Computed values

r2SCAN on r2SCAN+rVV10 geometries run on hydroxylated α-Al2O3(1-102), with 4.1 terminal OH and 4.1 bridging OH per nm², surface Al atom (bonded to 5 O, and to O of the adsorbate; 1.6 Å below the adsorbate-free surface's top heavy atom) beside intact adsorbed EtOH, coverage 0.82 per nm² finished: ground-state QTAIM charge of Al = 2.51 e, final-state partial charge on Al from Bader analysis, including the charge of the core hole = 2.96 e
r2SCAN run on 2H-aluminum nitride, Ga-N pair (Ga_Al–N_i), net charge +3 e finished: Al Bader charge (mean of 3 atoms, 3.8 Å from defect centre) = 2.41 e, net atomic charge from Bader analysis for one N atom 5.1 Å from the center of the defect = -2.45 e
r2SCAN run on A-lanthanum oxide, Al-F pair (Al_La–F_O), charge +1, on the O site with 6 La at 2.73 Å, atom: Al with 4 O at 1.80 to 1.81 Å, part of the defect finished: Al Bader charge q (ground state) = 2.45 e